Simulation summary

HSE06 run on beta-gallium oxide, bromine dopant on an oxygen site (Br_O), on the 4i site with 3 Ga neighbours at a mean 1.91 Å finished: closest bromine–gallium distance, charge state +2 = 2.54 Å, off-center displacement of Br (charge state +2) = 0.53 Å, closest bromine–gallium distance, charge state +1 = 2.42 Å, off-center displacement of Br (charge state +1) = 0.46 Å